optPBE-vdW run on GaIn3Ca2Te8 [Pm], +3.6% isotropic strain within the (010) plane finished: E_strain = 14.92 meV/atom, mean in-plane normal stress in the tension-positive convention = 1.776 GPa
revTPSS run on BiZn4CsAs2 [P4/mmm], +2% [001] uniaxial strain, lateral dimensions fixed finished: electronic density of states near the Fermi level (within about 0.2 eV) = 0.120 states/eV per atom
PET-OMat-S (machine-learned potential) run on Zn2Cu4Ge2Se5S3 [P1] finished: elastic Debye temperature θD = 289.8 K
HSE06+BSE run on LiNbO3-type ZnGeO3, +5.4% shear, axes [1-100] and [11-20] finished: RI at 589 nm (incl. excitons) = 2.080
MACE-MPA-0 (machine-learned potential) run on K2TeO3 [P321] finished: formation energy = -1.7 eV/atom
HSE06 run on PbZr2HfO8 [I-42m], under an applied pressure of 7.5 GPa finished: calculated energy gap = 3.7 eV
PET-OMAD-S (machine-learned potential) run on Cu2AgMg [I-4m2] (remark: without LO-TO splitting) finished: highest optical phonon frequency at Γ = 286 cm^-1
HSE06 run on NiCN2 [R-3m], -1.5% isotropic strain within the (0001) plane finished: calculated energy gap = 3.0 eV
r2SCAN run on RuTaBaAs2 [I-4m2] finished: cell parameter a = 3.974 Å, c = 14.18 Å, mass density = 8.444 g/cm³, average distance from each atom to its closest neighbor = 2.735 Å
LDA run on Cu3V [P4/mmm] finished: electronic density of states near the Fermi level (within about 0.4 eV) = 0.662 states/eV per atom
r2SCAN run on CdSrRb2Cl6 [Fm-3m] finished: average electron effective mass = 0.41 m_e
r2SCAN run on Ga2In3P4Sb [R3m], -0.8% isotropic strain within the (0001) plane finished: cell parameter a = 4.098 Å, c = 51.39 Å, mass density = 4.862 g/cm³, average distance from each atom to its closest neighbor = 2.476 Å, minimum distance from Ga to its nearest neighbors = 2.369 Å, longest Ga–neighbour distance in the first coordination sphere = 2.467 Å